Crystal & Space group & Case & Method & Remark & Result \\
\hline
Cs2KIrBr6 & Fm-3m & Pd substituting for Ir, 1 in 4 & GGA-PBEsol & - & net μ$_{spin}$ per cell 1 μB; largest local magnetic moment (spin contribution) 0.462 μB \\
m-ZrO$_2$ & - & Ga$_{\mathrm{Zr}}$ defect, 1 in 8 & DD-RSH-CAM & doubtful & net μ$_{spin}$ per cell 1 μB \\
Rb$_2$MoOBr$_5$ & I4mm & Ta$_{\mathrm{Mo}}$ defect, 1 in 4 & r2SCAN+rVV10 & - & net μ$_{spin}$ per cell 3 μB; largest local magnetic moment (spin contribution) 0.476 μB \\
calcium titanate-type MgAl$_2$O$_4$ & - & Pt$_{\mathrm{Al}}$ defect, 1 in 12 & r2SCAN+D3(BJ) & - & net μ$_{spin}$ per cell 1 μB; largest local magnetic moment (spin contribution) 0.573 μB \\
cubic CeO$_2$ & - & W$_{\mathrm{Ce}}$ defect, 1 in 16 & mTASK & - & net μ$_{spin}$ per cell 2.003 μB; largest local magnetic moment (spin contribution) 1.150 μB \\
Ag$_3$PS$_4$ & Pmn2$_1$ & Cr$_{\mathrm{P}}$ defect, 1 in 4 & PBEsol+U & - & net μ$_{spin}$ per cell 1.068 μB; largest local magnetic moment (spin contribution) 2.031 μB \\
CaY$_2$ZrO$_6$ & R3 & Ti$_{\mathrm{Y}}$ defect (site 2 of 2), 1 in 8 & GGA-PBEsol & - & net μ$_{spin}$ per cell 1 μB; largest local magnetic moment (spin contribution) 0.623 μB \\
rhombohedral LiNbO$_3$ & R3c & Te$_{\mathrm{Nb}}$ defect, 7.14% Te & r²SCAN & - & net μ$_{spin}$ per cell 1 μB; largest local magnetic moment (spin contribution) 0.151 μB \\
Ba$_3$Ti$_2$PbO$_9$ & Amm2 & neutral Pb$_{\mathrm{i}}$ defect, 30-atom cell & TASK & doubtful: the moment doesn't fit the electron count, so bands are partly filled on this k-mesh & net μ$_{spin}$ per cell 0.888 μB; largest local magnetic moment (spin contribution) 0.328 μB \\
Cd$_5$ZnS$_5$Se & Cm & As$_{\mathrm{S}}$ defect (site 1 of 5), 10% As & r2SCAN+rVV10 & doubtful & net μ$_{spin}$ per cell 0.261 μB; largest local magnetic moment (spin contribution) 0.078 μB \\
Li7TaO6 & R3 & Ir substituting for Ta, 1 in 4 & LDA & - & net μ$_{spin}$ per cell 2 μB; largest local magnetic moment (spin contribution) 1.029 μB \\
Ba$_2$ThCu$_2$Se$_5$ & C2/m & neutral Cu$_{\mathrm{Se}}$ defect (site 1 of 3), 30-atom cell & GGA-PBEsol & doubtful & net μ$_{spin}$ per cell 0.493 μB; largest local magnetic moment (spin contribution) 0.049 μB \\
MgO$_2$ & Pa$\bar{3}$ & Ta$_{\mathrm{Mg}}$ defect, 1 in 8 & GGA-PBEsol & doubtful: the cell isn't fully relaxed & net μ$_{spin}$ per cell 3 μB; largest local magnetic moment (spin contribution) 0.594 μB \\
Sr$_2$FeAuO$_6$ & R$\bar{3}$ & Ca$_{\mathrm{Sr}}$ defect, 1 in 6 & r2SCAN+rVV10 & not the ground state & net μ$_{spin}$ per cell 15 μB; largest local magnetic moment (spin contribution) 3.816 μB \\
InGaWO6 & P-421m & neutral Ga-on-W antisite, 36-atom cell & r²SCAN & - & net μ$_{spin}$ per cell 2.997 μB; largest local magnetic moment (spin contribution) 0.655 μB \\
LuH$_2$O$_2$Cl & Pnma & P$_{\mathrm{O}}$ defect (site 1 of 2), 1 in 16 & PBEsol+D3(BJ) & - & net μ$_{spin}$ per cell 1 μB; largest local magnetic moment (spin contribution) 0.601 μB \\